DFT results

HfF4(100) slab with one more HfF4 unit, reaction HfH3* + F* + SiH4(g) → HfH4* + SiH3F(g) at the added Hf atom (originally bonded to 6 F), 1.52 nm² surface cell by ωB97M-V//r²SCAN+rVV10 (remark: not checked against measurements) => reaction energy ΔE for taking up the ligand 0.35 eV
fluorinated (-111)-oriented slab of monoclinic ZrO2 with 18.0 × 10¹⁴ fluorine atoms per cm², reaction Zr(SCH3)* + F* + CH3SH(g) → Zr(SCH3)2* + HF(g) at a top Zr atom (originally bonded to 6 F; already out on the surface, 6.4 Å from its lattice site), surface: rebuilt, cell area: 1.33 nm² by r²SCAN+rVV10 (remark: not checked against measurements; a state may be metastable; includes a rearrangement of the surface; the surface has many rebuilt forms, and lower ones may exist; the surface is metastable, as it has a lower form) => reaction energy ΔE for taking up the ligand 0.10 eV
GaF3(01-12) slab with one more GaF3 unit, reaction Ga* + F* + C2H6(g) → Ga(C2H5)* + HF(g) at the added Ga atom (originally bonded to 6 F), 2.01 nm² surface cell by HSE06-D3(BJ)//r²SCAN+rVV10 (remark: not checked against measurements) => reaction energy ΔE for taking up the ligand 0.42 eV
5-fold site of α-AlF3(01-12), reaction Al* + F* + CH3COOH(g) → Al(CH3COO)* + HF(g) at a top Al atom (originally bonded to 5 F), 1.92 nm² surface cell by rev-vdW-DF2//r²SCAN+rVV10 (remark: not checked against measurements) => reaction energy ΔE for taking up the ligand -1.12 eV
SnF4 (001) surface, reaction Sn* + F* + C2H6(g) → Sn(C2H5)* + HF(g) at a top Sn atom (originally bonded to 6 F), 1.65 nm² surface cell by r²SCAN+rVV10 (remark: not checked against measurements) => reaction energy ΔE for taking up the ligand 0.02 eV
uncovered amorphous Al2O3 surface, reaction AlCl3* + PMe3(g) → AlCl3(PMe3)* at a top Al atom (originally bonded to 3 O), 1.11 nm² surface cell by HSE06-D3(BJ)//r²SCAN+rVV10 (remark: not checked against measurements; a state may be metastable; one patch of a glass that a learned potential made) => reaction energy ΔE for taking up the ligand -1.02 eV
amorphous-phase ZrF4, reaction Zr(acac)3* + F* + Hacac(g) → Zr(acac)4* + HF(g) at a top Zr atom (originally bonded to 6 F), 1.39 nm² surface cell by HSE06-D3(BJ)//r²SCAN+rVV10 (remark: not checked against measurements; a state may be metastable; crowded by its periodic images; one site of one small amorphous model) => reaction energy ΔE for taking up the ligand 0.79 eV
fluorinated (110)-oriented rutile SnO2 with a surface fluorine concentration of 9.3 atoms nm⁻², reaction Sn(C2H5)2* + F* + Zn(C2H5)2(g) → Sn(C2H5)3* + ZnF(C2H5)(g) at a top Sn atom (originally bonded to 5 O and 1 F), 1.29 nm² surface cell by RPBE//r²SCAN+rVV10 (remark: not checked against measurements; a state may be metastable; sensitive to the slab's thickness) => reaction energy ΔE for taking up the ligand 0.33 eV